Crystal  System  Method  Remark  Result
methyl-terminated OSG (SiCOH) with Me/Si ≈ 0.67 (Si27C18O45H54 cell)  reaction Si-O + NH3 → Si-NH2 + H-O of one molecule with one Si-O bond, after reaction at a typical Si–O bond with length 1.63 Å and Si–O–Si angle 148°, attacked Si initially having 3 O and 1 C neighbors, leaving O having 2 Si  r²SCAN+rVV10  the glass is a bond-switching model  net atomic charge on the attacked Si (Bader) 3.13 e; Bader charge on the leaving O atom -1.49 e; net Bader charge on the reacting molecule's N -1.64 e; Bader effective charge of the H atom that undergoes transfer 0.67 e
Si36N22C28H54 model of a-SiCN:H at 39 at% H  reaction Si-CH3 + CH3OH → Si-OCH3 + CH4 of one molecule with one Si-CH3 bond, at the top of the barrier for cleaving one typical 1.86 Å bond between the attacked Si center with 3 N and 1 C ligands and a leaving C connected to 3 H and 1 Si at 109, 112 and 113 degrees to that bond  r²SCAN+rVV10  the glass is a bond-switching model  net atomic charge on the attacked Si (Bader) 3.04 e; Bader charge on the leaving C atom -0.59 e; net Bader charge on the reacting molecule's O -1.28 e; Bader effective charge of the H atom that undergoes transfer 0.48 e
hydrogenated amorphous silicon carbide (a-SiC:H, 42 at.% H, Si40C44H60 cell)  reaction Si-H + HF → Si-F + H2 of one molecule with one Si-H bond, at one 1.49 Å bond picked as typical, with the attacked Si bonded to 2 H and 2 C, and the leaving H to 1 Si, before the molecule comes  r²SCAN+rVV10  the glass is a bond-switching model  net atomic charge on the attacked Si (Bader) 2.69 e; Bader charge on the leaving H atom -0.68 e